compound  system  functional  remark  result
amorphous In-Ga mixed oxide with a molar In-to-Ga ratio of 1:5  Ga atom (bonded to 5 O at 1.87 to 2.08 Å), undefected host, quenched structure no. 8  r2SCAN with semicore states  such values missed their lab check; a learned potential made the glass  ⁷¹Ga quadrupole coupling C_Q (eQV_zz/h) -8.5 MHz
a-In–Ga–Zn–O with cation ratio In:Ga:Zn = 1:4:1  Ga atom (with a share of the trapped electrons; neighbours O at 1.91, 1.93 and 1.94 Å; nearest metal Ga at 2.52 Å; 1.52 Å from the defect) at an O vacancy (charge 0; the missing O was bonded to 2 Ga and 1 Zn; nearest metals Ga at 1.5 Å, Ga at 1.6 Å, Zn at 2.7 Å, Ga at 3.0 Å and Ga at 3.5 Å)  r2SCAN  such values missed their lab check; a learned potential made the glass  ⁷¹Ga quadrupole coupling C_Q (eQV_zz/h) 35.5 MHz; EFG tensor asymmetry 0.29
amorphous Ga-Zn oxide (Ga:Zn = 2:1)  Ga atom (bonded to 4 O at 1.82 to 1.92 Å), defect-free, quenched sample 3  LAK on r2SCAN geometries  such values missed their lab check; a learned potential made the glass  ⁷¹Ga quadrupole coupling C_Q (eQV_zz/h) 21.5 MHz
amorphous Ga-Zn mixed oxide with a molar Ga-to-Zn ratio of 5:1  Ga atom (neighbours O at 1.86, 1.87 and 1.93 Å; H at 1.53 Å; nearest metal Ga at 2.81 Å; 1.53 Å from the defect) at interstitial H (charge -1; as H on metal; nearest metals Ga at 1.5 Å, Zn at 2.2 Å, Ga at 2.7 Å, Ga at 3.0 Å and Ga at 3.3 Å)  HSE06 on r2SCAN geometries  such values missed their lab check; a learned potential made the glass; usually not the lowest form at this charge; includes a lasting rearrangement of the glass  ⁷¹Ga quadrupole coupling C_Q (eQV_zz/h) -32.9 MHz; EFG tensor asymmetry 0.70
amorphous In-Ga mixed oxide with a molar In-to-Ga ratio of 1:2  Ga atom (bonded to 6 O at 1.91 to 2.29 Å), undefected host, quenched structure no. 3  LAK on r2SCAN geometries  such values missed their lab check; a learned potential made the glass  ⁷¹Ga quadrupole coupling C_Q (eQV_zz/h) -7.9 MHz
a-In–Ga–Zn–O with cation ratio In:Ga:Zn = 1:2:1  Ga atom (bonded to 5 O; 2.38 Å from the defect) at interstitial H (charge +1; as a hydroxyl; nearest metals Ga at 2.4 Å, Zn at 2.6 Å, Ga at 2.7 Å, Ga at 3.3 Å and In at 3.4 Å)  r2SCAN  such values missed their lab check; a learned potential made the glass  ⁷¹Ga quadrupole coupling C_Q (eQV_zz/h) -11.7 MHz; EFG tensor asymmetry 0.56
a-In–Ga–Zn–O with cation ratio In:Ga:Zn = 1:3:6  Ga atom (bonded to 4 O; 3.38 Å from the defect) at an O vacancy holding two H (charge 0; as two H on metals; the missing O was bonded to 1 Ga and 3 Zn; nearest metals Ga at 1.6 Å, Zn at 2.1 Å, Zn at 2.2 Å, Zn at 2.7 Å and Zn at 3.4 Å)  r2SCAN  such values missed their lab check; a learned potential made the glass  ⁷¹Ga quadrupole coupling C_Q (eQV_zz/h) -9.9 MHz; EFG tensor asymmetry 0.62
amorphous In-Ga mixed oxide with a molar In-to-Ga ratio of 2:1  Ga atom (bonded to 4 O; 3.95 Å from the defect) at an O vacancy (charge +2; the missing O was bonded to 2 In and 2 Ga; nearest metals In at 2.1 Å, Ga at 2.2 Å, In at 2.2 Å, Ga at 2.5 Å and Ga at 3.7 Å)  LAK on r2SCAN geometries  such values missed their lab check; a learned potential made the glass  ⁷¹Ga quadrupole coupling C_Q (eQV_zz/h) 23.6 MHz
amorphous In-Ga-Zn oxide (In:Ga:Zn = 2:3:1)  Ga atom (bonded to 4 O; 2.75 Å from the defect) at an O vacancy (charge +2; the missing O was bonded to 2 In, 1 Ga and 1 Zn; nearest metals In at 2.3 Å, In at 2.6 Å, Zn at 2.7 Å, Ga at 2.7 Å and In at 3.4 Å)  HSE06 on r2SCAN geometries  such values missed their lab check; a learned potential made the glass  ⁷¹Ga quadrupole coupling C_Q (eQV_zz/h) 25.1 MHz
amorphous In-Ga mixed oxide with a molar In-to-Ga ratio of 1:1  Ga atom (bonded to 5 O; 2.35 Å from the defect) at interstitial H (charge -1; as a hydroxyl; nearest metals Ga at 2.3 Å, Ga at 2.5 Å, In at 2.6 Å, Ga at 2.6 Å and In at 2.9 Å)  r2SCAN  such values missed their lab check; a learned potential made the glass; metals trap two of the electrons, and in HSE06 such forms are almost never as stable as charge +1; includes a lasting rearrangement of the glass  ⁷¹Ga quadrupole coupling C_Q (eQV_zz/h) 9.6 MHz; EFG tensor asymmetry 0.63
InGaZnO<sub>4</sub> (amorphous)  Ga atom (bonded to 5 O; 3.47 Å from the defect) at interstitial H (charge -1; as H on metal; nearest metals Zn at 1.6 Å, In at 1.9 Å, Zn at 2.5 Å, Ga at 3.5 Å and Ga at 3.5 Å)  HSE06 on r2SCAN geometries  such values missed their lab check; a learned potential made the glass; usually not the lowest form at this charge  ⁷¹Ga quadrupole coupling C_Q (eQV_zz/h) 20.1 MHz
amorphous In-Ga-Zn oxide (In:Ga:Zn = 4:1:1)  Ga atom (bonded to 4 O; 3.30 Å from the defect) at interstitial H (charge -1; as a hydroxyl; nearest metals In at 2.6 Å, In at 2.7 Å, In at 2.7 Å, In at 3.0 Å and In at 3.1 Å)  LAK on r2SCAN geometries  such values missed their lab check; a learned potential made the glass; it may ionize in a larger cell; metals trap two of the electrons, and in HSE06 such forms are almost never as stable as charge +1  ⁷¹Ga quadrupole coupling C_Q (eQV_zz/h) 16.4 MHz